DFT results

Compound	Functional	Remark	Grain boundary energy [J/m²]
Σ17 (530)[001] symmetric tilt grain boundary in diamond-structure germanium	DFT (PBEsol)	not checked against measurements	0.468